formula & case & theory & remark & result \\
\hline
surface decomposition of CH3CH2C* to CH3CHC* + H* on the Al termination of θ-CuAl2(001) & - & rev-vdW-DF2 & not checked against measurements & reaction energy for separately adsorbed reactants and products 0.63 eV \\
CCHCH2CCCHCHC + O → CCHCHCCCH2CC + OH reaction with all species adsorbed on Ir(211) & - & r2SCAN+rVV10//rev-vdW-DF2 & not checked against measurements & reaction energy for separately adsorbed reactants and products 0.52 eV \\
bare W(110) surface & reaction C6H13S* → C6H12 + SH* at a full inhibitor layer of hexanethiol (bound by HexSH → C6H13S* + ½ H2; 6.1 per nm²), lateral cell area: 1.48 nm² & r2SCAN+rVV10 & this method missed its lab check on layers' densities and losses; the product isn't quite the equation's; the reference surface relaxed to a lower form & energy of reaction to the adsorbed products 1.55 eV \\
(2×1) Si(100) with one chlorine atom chemisorbed on each atom of the surface dimers & etch step (*Si)2(*SiCl)Si• + XeF2(g) → (*Si)2(*SiCl)SiF + XeF(g) (the dangling bond taking F from XeF2), periodic slab with a lateral area of 1.18 nm² & RPBE//r2SCAN+rVV10 & not checked against measurements & energy of the separated products relative to the separated reactants -2.91 eV; reaction energy before product desorption (relative to isolated reactants) -2.85 eV; energy required to desorb the volatile reaction product -0.06 eV \\
bare AlN(10-10) & reaction MoO2Cl2 → MoO2Cl* + Cl* (dissociative adsorption), 0.93 nm² cell & HSE06-D3(BJ)//r2SCAN+rVV10 & not checked against measurements & reaction energy relative to the separated reactants -5.12 eV \\
surface decomposition of SiHCl* to SiH* + Cl* on the Si termination of NbSi2(10-12) & - & optB88-vdW//rev-vdW-DF2 & not checked against measurements & reaction energy for separately adsorbed reactants and products -0.54 eV \\
C2H4(ads) → CH2CH(ads) + H(ads) on Al3Sc(111) with mixed Al/Sc termination & - & RPBE//rev-vdW-DF2 & not checked against measurements & reaction energy for separately adsorbed reactants and products 0.33 eV \\
bare Cu(111) & reaction C2H5O* → C2H5* + O* at a full inhibitor layer of ethanol (bound by EtOH → C2H5O* + ½ H2; 4.7 per nm²), 1.48 nm² cell & RPBE//r2SCAN+rVV10 & r2SCAN+rVV10 missed its lab check on layers' densities and losses; the products may lie far above their lowest places & energy of reaction to the adsorbed products 1.17 eV \\
CCHCO(ads) → CHC(ads) + CO(ads) on Ni(111) & - & r2SCAN+rVV10//rev-vdW-DF2 & not checked against measurements & reaction energy for separately adsorbed reactants and products -0.86 eV \\
non-crystalline Si3N4 with surface concentrations [NH2] = 4.3 nm⁻² and [NH] = 4.3 nm⁻² & etch step (*N)2SiF2 + HF(g) + H2O(g) → (*N)SiF3 + *NH + H2O(g) (HF breaking the Si-N back bond, with H2O as the proton's relay; once the site has reacted with 1 HF), at the silicon atom that originally has 1.59 and 1.61 Å Si-F bonds and 1.73 and 1.75 Å Si-N bonds, losing the 1.73 Å bond, 1.16 nm² per cell & RPBE//r2SCAN+rVV10 & not checked against measurements; its edge-sharing tetrahedra may be unusually reactive; one patch of a glass that a learned potential made; one site of one small amorphous model; the surface is metastable, as it has a lower form & energy of the separated products relative to the separated reactants 0.42 eV; reaction energy before product desorption (relative to isolated reactants) 0.23 eV \\
the reaction NH2* → NH* + H* on Rh(111) precovered with 7.9 NH per nm² & 1.01 nm² cell & optB88-vdW//rev-vdW-DF2 & not checked against measurements; the layer rearranges into a higher form than its reference, and a lower one may exist & reaction energy for separately adsorbed reactants and products 0.69 eV \\
SiH* dissociation to H* and Si* on the Ru(10-15) surface & - & rev-vdW-DF2 & not checked against measurements & reaction energy for separately adsorbed reactants and products -0.42 eV \\